Simulation summary

Crystal & Symmetry & Functional & Shortest distance from Rh to another atom [Å] \\
\hline
RuRhAl$_2$ & P2/m, no. 10 & r2SCAN meta-GGA & 2.567 \\